r2SCAN+rVV10 gives tricarbonyl(trimethylenemethane)ruthenium adsorbed on a full inhibitor layer of butyltrihydroxysilane (bound by Si(nBu)(OH)3 → SiC4H11O3* + ½ H2; 5.6 per nm²) on pristine TiN(100) (slab cell with a surface area of 1.78 nm²) (remark: its electronic state is in doubt) a shortest distance from the molecule's Ru to an inhibitor's H of 3.27 Å, a h(Ru) of the precursor above the uppermost heavy atom of the unperturbed layer of 3.9 Å and a Q_Bader(adsorbate) of 0.00 e.